First-principles data

compound	case	functional	result
aqueous [La(HO2)(OH)(H2O)6]⁺	distorted capped square antiprismatic, singlet, ligand bound by 1 O and 1 OH, protonated at coordinated O; ligand, in any protonation state: peroxide	B3LYP-D4/C-PCM with no outer waters	bond length from La to the ligand's O 2.486 Å; bond length from La to the ligand's OH 2.668 Å; bond length from La to hydroxide 2.433 Å; shortest bond length from La to water 2.660 Å; longest bond length from La to water 2.792 Å
[La(NO₃)(H₂O)₇]2+ (solvent: water)	square antiprismatic, singlet, ligand bound by 1 O; ligand, in any protonation state: nitrate	B3LYP-D4/C-PCM with no outer waters	bond length from La to the ligand's O 2.653 Å; shortest bond length from La to water 2.618 Å; longest bond length from La to water 2.639 Å